{"formula": "monoclinic ZrO2", "sg": "P21/c", "case": "Mg-Hf pair (Mg_{Zr}–Hf_{Zr}), charge -1, spin 1/2, about C1 symmetry, nucleus: Hf with 7 O at 2.05 to 2.23 Å, part of the defect, 2.23 Å from the atom with the most spin", "xc": "PBEsol on HSE06 geometries", "remark": "this charge is never the stable one; the isotropic part lacks core polarization", "isotropic hyperfine coupling constant of ¹⁷⁷Hf [MHz]": -14.2, "¹⁷⁷Hf anisotropic hyperfine parameter b (A∥ = a + 2b) [MHz]": -0.47}
{"formula": "rhombohedral LaAlO3", "sg": "R-3c", "case": "Ta on La's site", "xc": "DD-RSH-CAM", "nearest-neighbour distance d_NN of Ta (neighbour: O), charge +2 [Å]": 1.99, "distance of the Ta atom from the lattice site, charge +2 [Å]": 0.61, "nearest-neighbour distance d_NN of Ta (neighbour: O), charge +1 [Å]": 2.04, "distance of the Ta atom from the lattice site, charge +1 [Å]": 0.85, "nearest-neighbour distance d_NN of Ta (neighbour: O), charge 0 [Å]": 2.09, "distance of the Ta atom from the lattice site, charge 0 [Å]": 0.80}
{"formula": "HfO2(001) (monoclinic, clean surface)", "case": "Si atom (bonded to 3 H and Si) of intact adsorbed Si2H6, θ = 0.95 nm⁻²", "xc": "r2SCAN on r2SCAN+rVV10 geometries", "remark": "the surface is metastable, as it has a lower form; at best metastable, as a reacted form is lower; a bond of the surface opens", "atoms-in-molecules (AIM) charge on Si in the ground state [e]": 2.26, "q_Bader(Si) with the core hole (hole charge included) [e]": 0.84, "change in adsorbate Bader electron population from the ground state to the core-hole state (overestimates electron transfer)": 0.19}
{"formula": "gallium zinc oxide (amorphous, 1 Ga per 1 Zn)", "case": "O atom (bonded to 2 Ga and 2 Zn at 1.90 to 2.00 Å), defect-free, melt-quenched sample 4", "xc": "r2SCAN", "remark": "such values missed their lab check; a learned potential made the glass", "¹⁷O QCC (C_Q) [MHz]": 1.63, "quadrupolar asymmetry parameter η_Q": 0.57}
{"formula": "4H-SiC", "sg": "P63mc", "case": "K on Si's site, 4H polytype, quasi-cubic (k) Si site, charge +1, 2 unpaired electrons, no free-carrier scattering, averaged over directions", "xc": "HSE06 (partly with r2SCAN force constants) + T-matrix and Boltzmann transport", "remark": "the same calculation in r2SCAN missed its lab check on dopants that give free carriers; the defect's scattering is probably a little low; leaves out scattering by the defect's spin or reorientation; from a small supercell, whose images affect the defect strongly", "lattice contribution to the thermal conductivity at 300 K with 1 × 10¹⁷ defects per cm³ [W/(m K)]": 466, "phonon thermal conductivity at 300 K and a defect density of 1 × 10¹⁸ cm⁻³ [W/(m K)]": 435, "lattice heat conductivity for 1 × 10¹⁹ defects per cubic centimeter at 300 K [W/(m K)]": 332, "lattice thermal conductivity at 300 K for a defect concentration of 1 × 10²⁰ cm⁻³ [W/(m K)]": 169}
{"formula": "cubic ordered Mg0.75Cd0.25Te", "sg": "P-43m", "case": "H at an interstitial site, chemically ordered alloy", "xc": "DD-RSH-CAM", "remark": "a lower state may be missing; this method missed its lab check", "upper limit of the stable charge-state range [e]": 1, "lowest stable charge state [e]": -1}
{"formula": "tetragonal CuAl2", "sg": "I4/mcm", "case": "Mo randomly substituted for Al, 11.9 defects per 100 lattice sites, i.e. 18% of the Al sublattice", "xc": "PBEsol", "remark": "a cell changed shape, which a film might not allow", "root-mean-square displacement of atoms from their ideal lattice positions [Å]": 0.22, "ε₁,max over all cells, relative to the perfect crystal at equal volume, ±2 points [%]": 3.3}
{"formula": "second intermediate species formed when an aqueous OH⁻ ion breaks the germanium–silicon bond of the SiGe model compound Ge(SiH3)(OH)2-SiH3", "case": "4 further explicit waters, etchant at 1 mol/L, associative path; at this point: with the bond broken and a new group on the center", "xc": "B3LYP-D4/C-PCM", "internuclear distance of the scissile Ge–Si bond to the leaving group [Å]": 4.209}
{"formula": "Si0.5Ge0.5(100)-(2×1), with one H on each dimer atom", "case": "C atom (bonded to 2 H, and to Si and Ge of the surface) of intact adsorbed CH2, coverage 0.82 per nm²", "xc": "r2SCAN on r2SCAN+rVV10 geometries", "remark": "one random arrangement of the alloy; partly dissociated, with a bond stretched by over 18%; at best metastable, as a reacted form is lower; a bond of the surface opens", "atoms-in-molecules (AIM) charge on C in the ground state [e]": -1.01, "q_Bader(C) with the core hole (hole charge included) [e]": -1.49, "change in adsorbate Bader electron population from the ground state to the core-hole state (overestimates electron transfer)": 0.60}
{"formula": "clean Rh(111)", "case": "band of the in-plane vibration of H bonded to three Rh (the higher in wavenumber of 2 such; one mode per cell) at the reacting site before the step Cl* + H* → HCl (earlier: HCl dissociates at a bond to H), cell covering 1.0 square nanometres", "xc": "rev-vdW-DF2", "remark": "such values missed their lab check in r2SCAN+rVV10", "vibrational frequency in the harmonic approximation [cm^-1]": 762}
{"formula": "α-quartz SiO2", "case": "Hf-As pair (Hf_{Si}–As_{Si}), charge 0, spin 1/2, about C1 symmetry, nucleus: O with 1 As at 1.72 Å and 1 Hf at 1.97 Å, 1.72 Å from the atom with the most spin", "xc": "HSE06", "remark": "this charge is never the stable one", "¹⁷O Fermi contact term [MHz]": -6.29, "electron–nuclear dipolar coupling constant T for ¹⁷O (A∥ = A_iso + 2T) [MHz]": -5.37, "e²qQ/h for ¹⁷O [MHz]": -6.48, "electric field gradient asymmetry parameter": 0.14, "∫(ρ↑ − ρ↓) dV over the atom's Voronoi cell [electrons]": 0.026, "PAW-sphere s spin population of the atom [electrons]": 0.001}
{"formula": "*CH3C(CH2)CH3 → *CH3C(CH)CH3 + *H on the Al/Ru-terminated RuAl(110) facet", "xc": "optB88-vdW//rev-vdW-DF2", "remark": "the same calculation in rev-vdW-DF2 missed its lab check", "barrier height from the adsorbed reactant to the transition state [eV]": 0.35, "E_TS − E(gas-phase reactant) [eV]": -0.85}
{"formula": "H interstitial near the interface between HfO2 and In-terminated InP(001)", "case": "1.3 Å into the InP from interface 2, the lower cation-terminated (001) face of InP against HfO2, bonded to 1 O at charge +1, bonded to 1 Hf + 1 In at charge -1", "xc": "HSE06", "remark": "one site in one model; one charge is only metastable; its depth differs with its charge; this method missed its lab check", "trap energy E_T − E_V for the +1/0 transition, with respect to the InP valence band [eV]": 3.25, "thermodynamic transition level (+1/0), energy below the conduction band edge of InP [eV]": -1.93, "ε(+1/0) − E_VBM, a-HfO2 [eV]": 4.79, "conduction band minimum of amorphous HfO2 minus the (+1/0) charge transition level [eV]": 0.77, "trap energy E_T − E_V for the +1/-1 transition, with respect to the InP valence band [eV]": 2.01, "thermodynamic transition level (+1/-1), energy below the conduction band edge of InP [eV]": -0.69}
{"formula": "ordered Hf0.5Zr0.5O2", "sg": "Pc", "case": "W-Sr pair (W_{Hf}–Sr_{Hf}), polar orthorhombic phase, Hf and Zr in alternate (001) planes, charge +1, spin 1/2, about C1 symmetry, nucleus: Hf with 7 O at 2.03 to 2.27 Å, 2.08 Å from the atom with the most spin", "xc": "r2SCAN on HSE06 geometries", "remark": "this charge is never the stable one; the isotropic part lacks core polarization", "isotropic hyperfine coupling constant of ¹⁷⁷Hf [MHz]": -22.9, "¹⁷⁷Hf anisotropic hyperfine parameter b (A∥ = a + 2b) [MHz]": -0.79}
{"formula": "In-Ga-Zn oxide (amorphous, 3:2:1 metal atomic ratio)", "case": "Ga atom (bonded to 4 O; 3.48 Å from the defect) at an O vacancy holding one H (charge -1; as H on metal; the missing O was bonded to 1 In, 2 Ga and 1 Zn; nearest metals Ga at 1.8 Å, In at 1.9 Å, Ga at 2.3 Å, Zn at 2.3 Å and Ga at 3.5 Å)", "xc": "r2SCAN", "remark": "not checked against measurements; a learned potential made the glass; metals trap two of the electrons, and in HSE06 such forms are almost never as stable as charge +1; without the cell's charged background, about 0.2 eV higher per unit of positive charge; with the core hole its sign may differ", "Ga 1s binding energy shift in the initial-state approximation, relative to the Ga mean in the pristine film [eV]": -0.02, "Ga 1s binding energy shift in the initial-state approximation, relative to the same atom without the defect [eV]": 0.00}
{"formula": "amorphous InGaZnO4 with an amorphous Al2O3 overlayer", "case": "Zn atom (bonded to 4 O at 1.92 to 2.08 Å; 3.3 Å from the defect's centre; 1.7 Å into the amorphous InGaZnO4 from the interface) at an O vacancy with added 2 H (charge +4; 1.9 Å into the amorphous InGaZnO4 from the interface) in a stack", "xc": "HSE06 ΔSCF", "remark": "atoms' shifts narrowly missed their lab check; one small model of the interface; includes a wider rearrangement of the stack; atoms move off their sites; the passivant doesn't stay bonded at the defect", "ΔBE(Zn 2p) vs. the interior mean of defect-free amorphous InGaZnO4 [eV]": 1.03}
{"formula": "reaction Ru(CH3)Cp(CO)2* + O* → Ru(CH2)Cp(CO)2* + OH* on Ru(0001) precovered with 10.1 O per nm²", "case": "1.59 nm² of surface per periodic cell", "xc": "rev-vdW-DF2", "remark": "this method missed its lab check on clean surfaces' barriers; the barrier may be too high, as the path starts above the reactants' lowest state; the clean surface's cell may differ in width; it binds differently on the clean surface", "E_TS(covered) − E_TS(clean), both relative to the gas phase [eV]": 2.87}
{"formula": "GaN(10-10) whose top Ga and N atoms each bear one F and one H respectively, after adsorbing 1.0 HF per nm²", "case": "reaction HF(g) → HF(surface, split or whole), simulation cell with a 0.99 nm² cross-section parallel to the surface", "xc": "rev-vdW-DF2//r2SCAN+rVV10", "remark": "not checked against measurements", "ΔE_r averaged over coverage from 0 to this value [eV]": -0.50}
{"formula": "Hf0.5Zr0.5O2 (polar orthorhombic Pca2₁) doped with Ho on 18.8% of the cation sublattice and charge-balanced by vacancies on 4.69% of O sites", "case": "fully relaxed, one Hf13Zr13Ho6O61 special quasirandom structure (SQS), single-domain, x_1 along the long axis and x_3 along P, with P referenced to fluorite", "xc": "HSE06", "remark": "not checked against measurements; the polar phase is strongly distorted; a more distorted form of the stress-free polar phase is lower; functionals disagree widely", "piezoelectric strain coefficient d33 [pm/V]": -0.2, "d33,f with in-plane substrate clamping, along c [pm/V]": -0.42}
{"formula": "beta-Ga2O3", "case": "Li-for-Ga substitution, charge +1, spin 3/2, on the Ga site with 4 O at a mean 1.84 Å, about Cs symmetry, nucleus: Li with 4 O at 1.81 to 1.93 Å, part of the defect, 1.93 Å from the atom with the most spin", "xc": "HSE06", "remark": "the ground state is unsure", "a_iso(⁷Li) [MHz]": -3.35, "dipolar HFCC A_dip of ⁷Li (A∥ = A_iso + 2A_dip) [MHz]": -0.65, "e²qQ/h for ⁷Li [MHz]": 0.19, "∫(ρ↑ − ρ↓) dV over the atom's Voronoi cell [electrons]": -0.008, "PAW-sphere s spin population of the atom [electrons]": -0.001, "N_p↑ − N_p↓ in the atom's PAW sphere [electrons]": -0.003}
{"formula": "clean Mo(110)", "case": "band of the rock of CH3 bonded to N (mixed with the wag of CH2 bonded to two Mo and N; 2 modes per cell) at the reacting site after the step NMe2* → MeN=CH2* + H* (earlier: NMe2 is adsorbed alone), cell covering 1.1 square nanometres", "xc": "r2SCAN+rVV10", "remark": "the product may have lower forms", "proportion of the band due to the named motion [%]": 61}
{"formula": "bare tetragonal SrTiO3(001), TiO2-ended", "case": "ordered monolayer of the amine C18H39N (R-NH2 → RNH2*, R = octadecyl), 3.3 molecules per nm², 1 per cell", "xc": "r2SCAN+rVV10 on rev-vdW-DF2 geometries", "remark": "this kind of calculation missed its lab check; such changes were mostly too negative", "ΔΦ (vacuum level shift, no band bending) [eV]": -2.09}
{"formula": "gas-phase VCl4···AlH(CH3)2 adduct formed prior to ligand exchange to VHCl3 and Al(CH3)2Cl", "case": "multiplicity: doublet", "xc": "ωB97X-D3(BJ)", "S_rel (298 K, 1 bar, separated reactants as zero) [J/(mol K)]": -149.5, "Hirshfeld fragment charge (first reactant) [e]": 0.22, "net spin population (α − β) on the first reactant moiety": 1.00}
{"formula": "cubic ordered Ga0.875Al0.125As", "sg": "F-43m", "case": "Ag-for-Al substitution, chemically ordered alloy", "xc": "HSE06", "nearest-neighbour distance d_NN of Ag (neighbour: As), charge 0 [Å]": 2.50, "distance of the Ag atom from the lattice site, charge 0 [Å]": 0.01, "nearest-neighbour distance d_NN of Ag (neighbour: As), charge -1 [Å]": 2.50, "distance of the Ag atom from the lattice site, charge -1 [Å]": 0.01}